Calculated properties

polar orthorhombic (Pca21) ZrO2 with Sr on 3.12% of the cation sites and Nb on 6.25% of the cation sites, stress-free, one quasi-random Zr29Nb2SrO64 cell, uniform polarization reversal through the tetragonal structure by DFT (PBEsol) (remark: not checked against measurements) → energy offset of the reversed-polarization state from the starting state, without dopant migration -4.8 meV per formula unit, switched charge density along c divided by two (Ps) 54.2 μC cm⁻²
polar orthorhombic (Pca21) Hf0.5Zr0.5O2 with Ge on 6.25% of the cation sites and Ce on 6.25% of the cation sites, stress-free, one quasi-random Hf14Zr14Ge2Ce2O64 cell, uniform polarization reversal through the tetragonal structure by DFT-LDA (remark: not checked against measurements) → energy offset of the reversed-polarization state from the starting state, without dopant migration -7.3 meV per formula unit, switched charge density along c divided by two (Ps) 45.1 μC cm⁻²
Nd-doped polar orthorhombic ZrO₂ (Pca2₁) with Nd on 6.25% of cation sites and charge-compensating vacancies on 1.56% of O sites, (001) film at +2% biaxial strain, one quasi-random Zr30Nd2O63 cell, uniform polarization reversal through the tetragonal structure by DFT (PBEsol) (remark: not checked against measurements; the tetragonal structure is distorted) → energy offset of the reversed-polarization state from the starting state, without dopant migration 23.1 meV per formula unit, switched charge density along c divided by two (Ps) 40.6 μC cm⁻²
polar orthorhombic Hf₀.₅Zr₀.₅O₂ (space group 29) with a cation-site Ti fraction of 12.5%, (111) film at 0% biaxial strain, one quasi-random Hf14Zr14Ti4O64 cell, uniform polarization reversal with the polar and spacer layers swapping roles by DFT-LDA (remark: not checked against measurements) → energy offset of the reversed-polarization state from the starting state, without dopant migration 0.6 meV per formula unit, switched charge density along c divided by two (Ps) 58.0 μC cm⁻²
Al-doped polar orthorhombic HfO₂ (Pca2₁) with Al on 12.5% of cation sites and charge-compensating vacancies on 3.12% of O sites, (111) film at -2% biaxial strain, one quasi-random Hf28Al4O62 cell, uniform polarization reversal with the polar and spacer layers swapping roles by DFT-LDA (remark: not checked against measurements; a more distorted form of the stress-free polar phase is lower) → energy offset of the reversed-polarization state from the starting state, without dopant migration -21.1 meV per formula unit, switched charge density along c divided by two (Ps) 41.9 μC cm⁻²
polar orthorhombic (Pca21) ZrO2 with N on 1.56% of the anion sites and Cl on 1.56% of the anion sites, stress-free, Zr32O62NCl cell, uniform polarization reversal with the polar and spacer layers swapping roles by r2SCAN meta-GGA (remark: not checked against measurements) → energy offset of the reversed-polarization state from the starting state, without dopant migration 34.8 meV per formula unit, switched charge density along c divided by two (Ps) 46.7 μC cm⁻²
HfO₂:(Ca,Nb) in the polar Pca2₁ phase, on 6.25% and 12.5% of cation sites respectively, stress-free, one quasi-random Hf26Nb4Ca2O64 cell, uniform polarization reversal with the polar and spacer layers swapping roles by DFT (PBEsol) (remark: not checked against measurements) → energy offset of the reversed-polarization state from the starting state, without dopant migration 4.5 meV per formula unit, switched charge density along c divided by two (Ps) 53.4 μC cm⁻²
HfO₂:(Y,Nb) in the polar Pca2₁ phase, on 6.25% and 6.25% of cation sites respectively, (001) film at +2% biaxial strain, one quasi-random Hf28Y2Nb2O64 cell, uniform polarization reversal through the tetragonal structure by DFT (PBEsol) (remark: not checked against measurements; the tetragonal structure is no minimum here, so the path may pass by others) → energy offset of the reversed-polarization state from the starting state, without dopant migration -2.7 meV per formula unit, switched charge density along c divided by two (Ps) 46.1 μC cm⁻²
GaN (wurtzite), Zn content 37.5% and Mo content 12.5% of cation sites, stress-free, one quasi-random Ga24Zn18Mo6N48 cell, uniform polarization reversal through the layered hexagonal structure by r2SCAN+rVV10 (remark: not checked against measurements; a structure wasn't relaxed in its final electronic state; a structure has almost no gap, so the k-mesh may be too coarse; an electronic state is unsure) → energy offset of the reversed-polarization state from the starting state, without dopant migration 12.0 meV per formula unit
O-deficient orthorhombic Pca2_1 Hf₀.₇₅Zr₀.₂₅O₂ with uncompensated vacancies on 6.25% of the O sites, stress-free, one quasi-random Hf24Zr8O60 cell, uniform polarization reversal with the polar and spacer layers swapping roles by r2SCAN meta-GGA (remark: not checked against measurements; an electronic state is unsure) → energy offset of the reversed-polarization state from the starting state, without dopant migration 21.0 meV per formula unit
polar orthorhombic (Pca21) Hf0.75Zr0.25O2 with Sc on 6.25% of the cation sites and compensating vacancies on 1.56% of the O sites, stress-free, one quasi-random Hf23Zr7Sc2O63 cell, uniform polarization reversal with the polar and spacer layers swapping roles by r2SCAN meta-GGA (remark: not checked against measurements) → energy offset of the reversed-polarization state from the starting state, without dopant migration 12.9 meV per formula unit, switched charge density along c divided by two (Ps) 48.8 μC cm⁻²